Simulation summary

We ran DFT (PBEsol) on the Co-Au-In compound CoAuIn (space group Imma) and found that its minimum optical phonon frequency ω_min at the Γ point (imaginary modes negative) is -44.66 cm-1.
When GaAl3N2As2 (space group P3m1) is calculated with DFT (LDA), the ΔEf is -0.50 eV/atom.
When magnesium gallate (MgGa2O4) (space group Cmcm) is calculated with DFT (PBEsol), the conduction-band effective mass is 0.26 m0.
When In3GaAs3Sb (space group Pm) (-1.5% uniaxial strain along [001]) is calculated with DFT (r2SCAN), the V/N is 28.5 Å³ per atom.